According to DFT (LDA), monoclinic Ca2MnTaO6 (P2_1/m, #11) has a density of electronic states g(E) within roughly 0.4 eV on either side of the Fermi level of 0.111 states/eV per atom, a spin polarisation near the Fermi level of 93.90 % and a highest spin moment of any atom of 3.578 μ_B.

At the hybrid DFT (HSE06) level, a (100) slab of tetragonal AgZnVO4 (I-4, #82) (t_film = 12.6 Å) shows an electron affinity (EA) of 4.15 eV.

According to r²SCAN+rVV10, Co2Cu5 (Immm) has a density of electronic states g(E) within roughly 0.2 eV on either side of the Fermi level of 0.519 states/eV per atom, a spin polarisation near the Fermi level of -48.77 % and a highest spin moment of any atom of 1.943 μ_B.

At the hybrid DFT (HSE06) level, K2MgSnTe4 (I-42m) shows a calculated bandgap energy of 1.76 eV.

At the DFT (r2SCAN) level, a (100) slab of orthorhombic GaAl3BAs5 (Imm2, #44) (t_film = 3.9 Å) shows a VBM depth below vacuum of 5.45 eV.

According to PET-MAD-S 1.6 (machine-learned potential), monoclinic K2AgAuS2 (C2/m, #12) has an atomic volume of 27.0 Å^3/atom.

At the DFT (r2SCAN) level, a neutral vacant Al site (site 4 of 4) in trigonal ScGaAl4N6 (P3m1, #156) (36-atom supercell, referenced to the pure elements) shows a ΔEf of 9.00 eV.

At the DFT (r2SCAN) level, neutral Co on the Fe site in orthorhombic FeRh4Co (Pmmm, #47) (48-atom supercell, referenced to the pure elements) shows a ΔEf of 0.42 eV.

At the MS-PBEl level, MgLaYAg (P4mm) (remark: doubtful: it includes the strain energy of another functional's geometry) shows a ΔHf of -0.23 eV per atom.

At the DFT (r2SCAN) level, a neutral vacant Ta site (next to 1 Hf, 3 Ta and 12 V) in trigonal HfTa3V8 (P3m1, #156) (36-atom supercell, referenced to the pure elements) shows a ΔEf of 5.80 eV.

According to vdW-DF-C09, Y-site Sn in rhombohedral YInSe2 (R-3m, #166) (1 out of 7) (remark: doubtful: it includes the strain energy of another functional's geometry) has a substitution energy of 3.99 eV.

According to CHGNet 0.3.0 (machine-learned potential), Ba3Ti3PO8 (Cm) (close pair) has a pair binding energy (negative = bound) of -3.338 eV.

At the PET-OMAD-S (machine-learned potential) level, V5Ga3 (I-4m2) (remark: without LO-TO splitting) shows a top zone-centre optical mode of 316 cm-1.

According to DFT (PBEsol), monoclinic Ti2Nb3N5 (C2/m, #12) has an atomic volume of 10.0 Å^3/atom.

At the DFT (r2SCAN) level, a neutral vacant S site (site 6 of 7) in trigonal ordered Cd0.625Zn0.375S0.875Se0.125 (P3m1, #156) (supercell size: 48 atoms) shows a calculated widest band gap in the vicinity of the Fermi level of 1.193 eV and a calculated ε(lowest unoccupied) − ε(highest occupied) of 1.193 eV.

At the MS-PBEl level, a neutral interstitial He atom in tetragonal Cu2InO4 (I4_1/a, #88) (28-atom supercell, referenced to the pure elements) (remark: doubtful: it includes the strain energy of another functional's geometry) shows a ΔEf of 2.94 eV.

According to DFT (r2SCAN), a (101) slab of tetragonal Ir3Ge (I4/mcm, #140) (t_film = 4.4 Å) has an electron work function of 4.99 eV.

At the BEEF-vdW level, cubic IrPtCuAl (F-43m, #216) (remark: doubtful) shows a density of electronic states g(E) within roughly 0.4 eV on either side of the Fermi level of 0.410 states/eV per atom.

At the DFT (LDA) level, the (100) surface of CdSbP (C2) (4.4 Å film) (remark: doubtful: it includes the strain energy of another functional's geometry) shows a surface formation energy of 0.51 J/m^2.

At the DFT (LDA) level, a (001) slab of orthorhombic LaFeAl4 (Pmma, #51) (t_film = 20.7 Å) shows a density of electronic states g(E) within roughly 0.2 eV on either side of the Fermi level of 0.665 states/eV per atom.

According to HSEsol, Ti-site vanadium in delta′-Ti2N (x_V = 5%) has a density of electronic states g(E) within roughly 0.4 eV on either side of the Fermi level of 0.312 states/eV per atom.

According to DFT (r2SCAN), neutral Ru on the Pt site (4-fold site) in tetragonal Zr2RuPt3Si4 (P-4m2, #115) (supercell size: 30 atoms) has an average outward displacement of the defect's nearest neighbors of -0.055 Å and a max. displacement of host atoms of 0.055 Å.

According to PBEsol+D3, InGaAl4Sb4As2 (Cm) (remark: doubtful: it includes the strain energy of another functional's geometry) has an excess enthalpy over a mechanical mixture of Cm InGaAl4Sb6 and Cm InGaAl4As6 of 27.86 meV atom⁻¹.

According to DFT (r2SCAN), a (11-20) slab of trigonal Rb2AgRhCl6 (P-3m1, #164) (t_film = 10.4 Å) has a ⟨dNN⟩ of 2.568 Å, a vertical distance between the film's topmost and bottommost nuclei of 10.29 Å and a shortest interatomic distance of 2.354 Å.

At the HSE12 level, Au4In2Sb (R-3m) shows a calculated bandgap energy of 0.00 eV.

According to hybrid DFT (HSE06), KClF6 (R-3) has a calculated direct gap Eg,dir of 4.655 eV.

According to GFN1-xTB (tight binding), triclinic Nb5PdSe8 (P1, #1) (small pair separation) has a density of electronic states g(E) within roughly 0.4 eV on either side of the Fermi level of 1.133 states/eV per atom.

At the PET-OMat-S (machine-learned potential) level, hexagonal ZrNiAl (P-62m, #189) shows an atomic volume of 16.0 Å^3/atom.

At the HISS+SOC level, a (001) slab of tetragonal MgBi2O6 (P4_2/mnm, #136) (t_film = 4.9 Å) shows an electron affinity (EA) of 5.26 eV.

According to SCAN+rVV10, O-site H (1-fold site) in triclinic Sn3PO4F3 (P1, #1) (1 out of 12) has a total spin magnetic moment of the cell of 1 μ_B and a highest spin moment of any atom of 0.144 μ_B.

At the r²SCAN+D3(BJ) level, a neutral S interstitial in monoclinic NbW3S7Se (Cm, #8) (24-atom supercell, referenced to the pure elements) (remark: doubtful: the cells may differ in a second way, such as a distortion that only some of them made, so their differences needn't come from the stated change) shows a ΔEf of 2.51 eV.

According to r²SCAN+SOC, Pb substituting for Sn (8-fold site) in La2Rh4AgSn3 (C222) (1 in 9) has a density of electronic states g(E) within roughly 0.4 eV on either side of the Fermi level of 0.546 states/eV per atom.